{"compound": "a-InGaZnO₄ (cooling rate 3 K/ps)", "system": "nearest metal to an H on metal at an O vacancy holding one H (charge -1; with two electrons trapped on metals)", "method": "LAK ΔSCF on r2SCAN geometries", "remark": "not checked against measurements; a learned potential made the glass; most sites may ionize in a larger cell; some sites include a lasting rearrangement of the glass; most sites are probably less stable than at charge +1", "scatter (1σ) of the core-level Ga 2p binding-energy shift (over 6 sites where that is Ga) [eV]": 0.30}